Simulation summary

| Compound | Symmetry | System | Functional | Remark | Result |
|---|---|---|---|---|---|
| InTa$_{4}$(001) surface | #87 | 3.5 Å thick layer | PET-MAD-S 1.6 (machine-learned potential) | - | E$_{surf}$ 2.39 J m-2 |
| In$_{2}$AuNi(11-20) surface | #164 | 6.2 Å thick layer | AM05 | - | work function φ 4.04 eV |
| Co$_{2}$RhNb$_{2}$ | #127 | - | DFT-PBEsol | - | atomic volume 13.6 Å3/atom |
| β-Mn-type Ag$_{2}$Pd$_{3}$S | - | neutral sulfur-on-palladium antisite ($\mathrm{S_{Pd}}$), 24-atom supercell | DFT-r2SCAN | - | DOS within ~0.4 eV of E$_{F}$ 0.312 states/eV per atom |
| Al$_{4}$Ta$_{2}$Zr | #139 | neutral aluminum-on-zirconium antisite ($\mathrm{Al_{Zr}}$), 28-atom supercell | DFT-HSE06 | - | DOS within ~0.4 eV of E$_{F}$ 0.322 states/eV per atom |
| V4CrMn | P4/mmm | (110) surface, 8.1 Å film | DFT-HSE06 | - | DOS within ~0.2 eV of E$_{F}$ 0.690 states/eV per atom |
| Co3Pt4Ni2 | - | (100) film, about 8 Å thick (on the ordered crystal's own axes) | PBEsol+DMFT | - | largest long-lived d-shell local moment in the paramagnetic state 1.745 Bohr magnetons; highest instantaneous on-site magnetic moment of the d electrons 1.971 Bohr magnetons; mass enhancement m*/m 3.560 |
| Ga$_{2}$PAs | #166 | - | r²SCAN+rVV10 | doubtful: it includes the strain energy of another functional's geometry | formation energy per atom -0.30 eV/atom |